[r2SCAN] Y8Rh3Pd21 (#225), interstitial boron atom: single-atom boron binding energy in the host = 3.08 eV, relaxation volume of one B interstitial = 4.7 Å³, M_tot(host cell + one B atom) − M_tot(host cell) = 2.72 μB
[BEEF-vdW] Pt5Cd3 (#123), interstitial boron atom: single-atom boron binding energy in the host = 1.67 eV, relaxation volume of one B interstitial = 8.7 Å³, M_tot(host cell + one B atom) − M_tot(host cell) = 0.00 μB
[r2SCAN] CaPd4Al (#139), interstitial boron atom: single-atom boron binding energy in the host = 2.08 eV, relaxation volume of one B interstitial = 6.2 Å³, M_tot(host cell + one B atom) − M_tot(host cell) = 0.00 μB